Calculations on Ge substituting for Si in NaAlSi [P4/nmm] (1 in 8) with DFT (PBEsol) yield a substitution energy of -0.3 eV.